DFT results

According to PBEsol+D3, KRbCsP [F-43m, #216] (remark: without LO-TO splitting) has a top optical phonon of 122 cm⁻¹.